{"compound": "tetragonal Al3PAs2", "space_group": "I-4m2", "system": "+1% biaxial strain in the (001) plane", "method": "TPSS", "strain energy [meV atom⁻¹]": 1.543, "half-trace of the in-plane stress tensor (compression negative) [GPa]": 1.124}